Simulation summary

r2SCAN on HSE06 geometries run on aluminum nitride (AlN), platinum-on-aluminum substitution, charge 0, spin 3/2, about C3v symmetry, nucleus: Al with 4 N at 1.89 to 1.91 Å, 5.02 Å from the atom with the most spin (remark: the isotropic part lacks core polarization) finished: isotropic ²⁷Al hyperfine coupling a = 3.01 MHz, axial ²⁷Al hyperfine coupling b (A∥ = a + 2b) = 0.45 MHz
PBEsol on HSE06 geometries run on theta-Al2O3, complex formed by a hafnium-on-aluminum substitution and a nitrogen-on-oxygen substitution, charge -1, spin 1/2, on the Al site with 6 O at a mean 1.93 Å and the O site with 4 Al at a mean 1.93 Å, about Cs symmetry, nucleus: Al with 6 O at 1.83 to 2.02 Å, 4.44 Å from the atom with the most spin (remark: the isotropic part lacks core polarization) finished: isotropic ²⁷Al hyperfine coupling a = 53.3 MHz, axial ²⁷Al hyperfine coupling b (A∥ = a + 2b) = 1.60 MHz
HSE run on rutile SnO2, complex formed by an aluminum-on-tin substitution and a gallium-on-tin substitution, charge -1, spin 1/2, about Cs symmetry, nucleus: Al with 6 O at 1.87 to 2.09 Å, part of the defect, 2.09 Å from the atom with the most spin (remark: the isotropic part lacks core polarization) finished: isotropic ²⁷Al hyperfine coupling a = -13.2 MHz, axial ²⁷Al hyperfine coupling b (A∥ = a + 2b) = 0.96 MHz
DD-PBE0 on HSE06 geometries run on rutile GeO2, complex formed by an aluminum-on-germanium substitution and an aluminum-on-germanium substitution, charge 0, spin 1, about Cs symmetry, nucleus: Al with 6 O at 1.85 to 2.02 Å, part of the defect, 2.02 Å from the atom with the most spin (remark: the isotropic part lacks core polarization) finished: isotropic ²⁷Al hyperfine coupling a = -6.82 MHz, axial ²⁷Al hyperfine coupling b (A∥ = a + 2b) = 0.52 MHz